Simulation summary

At the HSE level, a (001)-oriented surface of indium gallium aluminum oxide (InGa₂AlO₆) [No. 15] (7.8 Å slab) shows an electron affinity of 4.34 eV. According to LDA, the (0001) surface of Ba3IrC3N3 [P63/m] (11.4 Å film) has an electron affinity of 1.29 eV. At the GGA-PBEsol level, a (001)-oriented surface of Ca₅Se₄Te [No. 87] (9.0 Å slab) shows an electron affinity of 2.76 eV. At the GGA-PBEsol level, the (010) surface of SnSi2Ge3 [Cmc21] (10.5 Å film, hydrogen-capped) shows an electron affinity of 3.78 eV. At the r2SCAN+rVV10 level, a freestanding sheet of HfTiS₂Se₂ [No. 6] (1 monolayer) shows an electron affinity of 5.47 eV. According to HSE, a (010)-oriented surface of magnesium tin telluride (MgSn₅Te₆) [No. 12] (13.2 Å slab) has an electron affinity of 3.87 eV. At the MS1 level, a neutral Mn-on-Ca antisite in a sheet of Ca2MnBr6 (27-atom cell) shows an electron affinity of 3.49 eV. According to HSE06@PBE, a freestanding sheet of indium gallium selenide (InGaSe₂) [No. 156] (3-layer-thick film) (remark: doubtful) has an electron affinity of 4.17 eV. According to PBEsol+U, a (001)-oriented surface of magnesium metavanadate (MgV₂O₆) [No. 15] (8.1 Å slab) has an electron affinity of 5.03 eV. According to r²SCAN, a neutral Se vacancy in a sheet of PdSeO3 (40-atom cell) (remark: doubtful) has an electron affinity of 5.06 eV. At the GGA-PBEsol level, a film, in (100) orientation, of TlHF₂ (thickness: approx. 9 Å, indexing: ordered cell) shows an electron affinity of 3.32 eV. According to r²SCAN, a (010)-oriented surface of rubidium potassium chloride (RbK₂Cl₃) [No. 71] (9.5 Å slab) has an electron affinity of 0.79 eV.